ωB97M-V//ωB97X-D3(BJ) predicts that the gas-phase dissociation CoEt(CO)3⁺ → CoEt(CO)2⁺ + CO (remark: not checked against measurements; far from the other functionals; the double hybrid and the other functionals disagree) has a dissociation energy at 0 K of 0.75 eV. ωB97M-V//ωB97X-D3(BJ) predicts that the unimolecular decomposition of the free RuI3 cation to I + RuI2⁺ (remark: not checked against measurements; includes a large, rough spin-orbit shift; a ground state's spin is unsure) has a dissociation energy at 0 K of 1.72 eV. ωB97M-V//ωB97X-D3(BJ) predicts that the gas-phase dissociation AlHCl2⁻ → AlHCl + Cl⁻ (remark: not checked against measurements) has a dissociation energy at 0 K of 2.35 eV. ωB97M-V//ωB97X-D3(BJ) predicts that the gas-phase dissociation ZrCpCl3⁻ → ZrCpCl2 + Cl⁻ (remark: not checked against measurements) has a dissociation energy at 0 K of 2.28 eV.